* AgPb2TeO6 (R3): r²SCAN spin polarization P at the Fermi energy 41 %